Within DFT (r2SCAN), the recoil ejection of SiF3 from the surface of reconstructed OH-terminated amorphous SiO2 surface with 5.5 HF/nm² added (1.45 nm² cell, 0 K, initial velocity along the outward normal given to the whole SiF3 unit, which is anchored by 2 Si-O bonds and whose Si sits 1.77 Å below the top atom) (remark: not checked against measurements; a learned potential made the glass) is found to have a frozen-atom removal energy (to take neutral SiF3 far away with every atom frozen) of 10.07 eV.
C replacing O paired with N replacing O (C_O–N_O) in ferroelectric orthorhombic hafnium(IV) oxide (net charge 0, oxygen site of coordination number 4, defect symmetry C1) was studied in PBEsol at r2SCAN's lattice, where its bond length C-N (at the defect) equals 1.442 Å.